Computed values

## AlMe2Cl adsorbed on amorphous SiO2 with 4.1 Si-CH3 per nm², coverage 0.69 per nm², intact
RPA@PBEsol//r²SCAN+rVV10 results
remark: not checked against measurements; one small patch, and a learned potential made the glass; counts from the monomer, though the vapour can be largely dimers
adsorption energy (negative if bound): -0.81 eV